We ran GGA-PBEsol on monoclinic NaSb(001) surface (P21/c) (5.5 Å film) and found that its specific surface energy is 0.23 J/m². We ran GGA-PBEsol on the (110) surface of HfTiO4 (Pmc21) (10.7 Å film) and found that its specific surface energy is 0.52 J/m². We ran PET-OMAD-S (machine-learned potential) on the (11-20) surface of LiMoC2 (R-3m) (6.1 Å film) and found that its specific surface energy is 1.33 J/m². When the (100) surface of BaCoNiAs2 (I-4m2) (5.9 Å film) is calculated with GGA-PBEsol, the specific surface energy is 0.95 J/m². We ran GGA-PBEsol on the (001) facet of orthorhombic scandium monogermanide (ScGe) (Cmcm) (16.8 Å film) and found that its specific surface energy is 1.38 J/m². When the (11-20) surface of Na2MnN2 (P-3m1) (8.9 Å film) is calculated with GGA-PBEsol, the specific surface energy is -0.30 J/m². When rhombohedral LaY(10-10) surface (R-3m) (4.2 Å film) is calculated with GGA-PBE, the specific surface energy is 0.97 J/m². When the (010) surface of W2GeSi3 (Cmmm) (11.9 Å film) is calculated with r2SCAN+SOC (remark: doubtful: it includes the strain energy of another functional's geometry), the specific surface energy is 2.26 J/m².